Simulation summary

Compound	Symmetry	Functional	Remark	Energy of mixing from Pd4Ag and Ni4Ag in the Immm structure [meV/atom]
NiPd3Ag	C2/c	r2SCAN+rVV10	doubtful: it includes the strain energy of another functional's geometry	-2.098